{"compound": "the gas-phase dissociation SiHF2Br⁺ → SiHF2⁺ + Br", "method": "ωB97M-V//ωB97X-D3(BJ)", "remark": "not checked against measurements", "E_diss at 0 K [eV]": 1.39}
{"compound": "removal of one neutral bromine atom from MoBr2⁺ in vacuum to leave MoBr⁺", "method": "ωB97M-V//ωB97X-D3(BJ)", "remark": "not checked against measurements", "E_diss at 0 K [eV]": 2.63}
{"compound": "gas-phase dissociation Ru(dmbd)(CO)2⁺ → Ru(CO)2⁺ + dmbd", "system": "dmbd: 2,3-dimethylbutadiene", "method": "ωB97M-V//ωB97X-D3(BJ)", "remark": "not checked against measurements", "E_diss at 0 K [eV]": 3.25}
{"compound": "gas-phase dissociation SiH(NMe2)⁺ → Si(NMe2) + H⁺", "method": "ωB97M-V//ωB97X-D3(BJ)", "remark": "not checked against measurements", "E_diss at 0 K [eV]": 8.61}
{"compound": "the gas-phase dissociation SiH2(NH2)2⁺ → SiH2(NH2) + NH2⁺", "method": "ωB97M-V//ωB97X-D3(BJ)", "remark": "not checked against measurements", "E_diss at 0 K [eV]": 6.67}
{"compound": "removal of one neutral chlorine atom from Ge(SiCl3)Cl3⁺ in vacuum to leave Ge(SiCl3)Cl2⁺", "method": "ωB97M-V//ωB97X-D3(BJ)", "remark": "not checked against measurements", "E_diss at 0 K [eV]": 1.59}
{"compound": "removal of one neutral fluorine atom from OsF2⁺ in vacuum to leave OsF⁺", "method": "ωB97M-V//ωB97X-D3(BJ)", "remark": "not checked against measurements", "E_diss at 0 K [eV]": 4.05}
{"compound": "gas-phase reaction SbF4⁻ → SbF3⁻ + F", "method": "ωB97M-V//ωB97X-D3(BJ)", "remark": "not checked against measurements", "E_diss at 0 K [eV]": 5.29}
{"compound": "gas-phase dissociation ZrMeCl3⁺ → ZrMeCl2 + Cl⁺", "method": "ωB97M-V//ωB97X-D3(BJ)", "remark": "not checked against measurements", "E_diss at 0 K [eV]": 8.43}
{"compound": "gas-phase dissociation TiCl(NMe2)2⁺ → Ti(NMe2)2 + Cl⁺", "method": "ωB97M-V//ωB97X-D3(BJ)", "remark": "not checked against measurements", "E_diss at 0 K [eV]": 11.47}
{"compound": "dissociation of Ru(PF3)3⁺ into Ru(PF3)2 and PF3⁺ in the gas phase", "method": "ωB97M-V//ωB97X-D3(BJ)", "remark": "not checked against measurements; a ground state's spin is unsure", "E_diss at 0 K [eV]": 5.70}
{"compound": "gas-phase dissociation In(CH2Ph)Cl2⁻ → InCl2 + CH2Ph⁻", "method": "ωB97M-V//ωB97X-D3(BJ)", "remark": "not checked against measurements", "E_diss at 0 K [eV]": 3.16}